Simulation summary

Compound  Symmetry  Functional  Formation energy from the elements [eV/atom]
Hf3Te  Pm-3n  r2SCAN  -0.19
Ga2CaO4  Pna21  r2SCAN  -2.46